First-principles data

Calculations on rhombohedral Au2 Cu1 Sn4 (R-3m) with PET-OMAD-S (machine-learned potential) yield an elastic constant C44 of 19.25 GPa, a Poisson's ratio νH in the Hill approximation of 0.384, a longitudinal sound velocity vl (polycrystalline) of 3.203 km/s, a polycrystalline shear wave velocity of 1.391 km/s and a Debye temperature from elastic constants of 166.4 K. Calculations on Pb2CdSnTe4 (R3m) with PET-OMat-S (machine-learned potential) yield an elastic constant C44 of 11.14 GPa, a Poisson's ratio νH in the Hill approximation of 0.350, a longitudinal sound velocity vl (polycrystalline) of 2.439 km/s, a polycrystalline shear wave velocity of 1.170 km/s and a Debye temperature from elastic constants of 121.9 K. Calculations on tetragonal Ba1 F1 Sc1 Sn1 (P4/nmm) with SevenNet-0 (machine-learned potential) (remark: doubtful: it relaxed to a cell whose proportions differ from the given one's by over 8%) yield an elastic constant C44 of 25.04 GPa, a Poisson's ratio νH in the Hill approximation of 0.358, a longitudinal sound velocity vl (polycrystalline) of 3.995 km/s, a polycrystalline shear wave velocity of 1.880 km/s and a Debye temperature from elastic constants of 208.5 K. With DFT-LDA, we obtain for cubic Cd1 Li2 Si1 (Fm-3m) an elastic constant C44 of 63.08 GPa and a Poisson's ratio νH in the Hill approximation of 0.305. With r²SCAN, we obtain for tetragonal Ag4 Cd1 Sc5 (P4/mmm) an elastic constant C44 of 50.46 GPa, a Poisson's ratio νH in the Hill approximation of 0.312, a longitudinal sound velocity vl (polycrystalline) of 4.600 km/s, a polycrystalline shear wave velocity of 2.402 km/s and a Debye temperature from elastic constants of 293.2 K. With MACE-MPA-0 (machine-learned potential), we obtain for rhombohedral Ba1 Ca3 Cu2 Ni6 (R3m) an elastic constant C44 of 28.12 GPa, a Poisson's ratio νH in the Hill approximation of 0.309, a longitudinal sound velocity vl (polycrystalline) of 4.368 km/s, a polycrystalline shear wave velocity of 2.297 km/s and a Debye temperature from elastic constants of 298.6 K. Calculations on tetragonal Hg1 Lu1 Sn2 (P4/nmm) with PET-OMAD-S (machine-learned potential) yield an elastic constant C44 of 26.31 GPa, a Poisson's ratio νH in the Hill approximation of 0.324, a longitudinal sound velocity vl (polycrystalline) of 3.030 km/s, a polycrystalline shear wave velocity of 1.545 km/s and a Debye temperature from elastic constants of 180.2 K. With PET-OMAD-S (machine-learned potential), we obtain for tetragonal Cu1 Sb3 Ti2 (P-4m2) an elastic constant C44 of 46.79 GPa, a Poisson's ratio νH in the Hill approximation of 0.292, a longitudinal sound velocity vl (polycrystalline) of 4.639 km/s, a polycrystalline shear wave velocity of 2.515 km/s and a Debye temperature from elastic constants of 312.3 K. Calculations on tetragonal Nb1 Sn1 Ti2 (P4_2/mmc) with PET-OMat-S (machine-learned potential) (remark: doubtful: the cell is unstable against strain in DFT) yield an elastic constant C44 of 15.74 GPa, a Poisson's ratio νH in the Hill approximation of 0.388, a longitudinal sound velocity vl (polycrystalline) of 4.786 km/s, a polycrystalline shear wave velocity of 2.045 km/s and a Debye temperature from elastic constants of 260.7 K. With PET-MAD-S 1.6 (machine-learned potential), we obtain for tetragonal Al2 Cu1 Sb1 Se2 (I-4m2) an elastic constant C44 of 39.55 GPa, a Poisson's ratio νH in the Hill approximation of 0.292, a longitudinal sound velocity vl (polycrystalline) of 4.642 km/s, a polycrystalline shear wave velocity of 2.517 km/s and a Debye temperature from elastic constants of 289.5 K. Calculations on hexagonal Br3 Co1 Cs1 (P6_3/mmc) with MACE-MPA-0 (machine-learned potential) yield an elastic constant C44 of 3.06 GPa, a Poisson's ratio νH in the Hill approximation of 0.286, a longitudinal sound velocity vl (polycrystalline) of 2.081 km/s, a polycrystalline shear wave velocity of 1.139 km/s and a Debye temperature from elastic constants of 116.5 K. With PET-MAD-S 1.6 (machine-learned potential), we obtain for trigonal Al2 Mo3 N2 Nb1 (P3m1) an elastic constant C44 of 121.5 GPa, a Poisson's ratio νH in the Hill approximation of 0.256, a longitudinal sound velocity vl (polycrystalline) of 6.677 km/s, a polycrystalline shear wave velocity of 3.824 km/s and a Debye temperature from elastic constants of 539.0 K.